Formula & Space group & System & Method & Remark & Result \\
\hline
Ru11Si5 & Pm-3m & on the lattice of Fe11Si5 & MS-PBEl & - & density of states within about 0.4 eV of the Fermi level 0.648 states/eV per atom \\
AlV$_2$TiC$_2$ & P6$_3$/mmc, no. 194 & - & DFT-HSE06 & without LO-TO splitting & highest zone-center phonon frequency 723 cm⁻¹ \\
Al$_5$FeTi$_4$ & P4/mmm, no. 123 & - & WC & - & reflectance at 589 nm 50.95 %; refractive index at 589 nm 3.209; extinction coefficient at 589 nm 2.908; refractive index at 193 nm 1.730; extinction coefficient at 193 nm 2.619 \\
InCo$_3$AuNi & P$\bar{6}$m2, no. 187 & - & WC & doubtful: it includes the strain energy of another functional's geometry & formation energy 0.29 eV per atom \\
Al$_6$Ru$_5$ & Immm, no. 71 & - & DFT-HSE06 & - & formation energy -0.75 eV per atom \\
MnCu4S5 & I-4 & - & BEEF-vdW & - & density of states within about 0.2 eV of the Fermi level 0.490 states/eV per atom; spin polarisation near the Fermi level 32.93 %; largest spin moment on one atom 1.829 μB \\
AuPt$_4$U & F$\bar{4}$3m, no. 216 & - & DFT-r2SCAN & - & formation energy -0.68 eV per atom \\
LaCr2SiGeC & P4mm & - & DFT-PBEsol & - & transverse speed of sound in a polycrystal 4.180 km/s; elastic Debye temperature 563.8 K \\
CdMnS$_2$ & P$\bar{4}$m2, no. 115 & - & DFT-r2SCAN & not the ground state; doubtful & hole mass (harmonic mean over directions) 0.837 m_e \\
Ga$_5$InZn$_2$Sr$_2$ & C2, no. 5 & - & DFT-HSE06 & - & calculated band gap 0.00 eV \\
NbHf$_3$CN$_3$ & Amm2, no. 38 & - & PET-OMat-S (machine-learned potential) & - & bulk modulus 253 GPa \\
Ti2NbSb & P4/mmm & on the lattice of Hf2NbSb & MS-B86bl & - & density of states within about 0.2 eV of the Fermi level 0.920 states/eV per atom; mean Fermi velocity 2.838 10⁵ m/s \\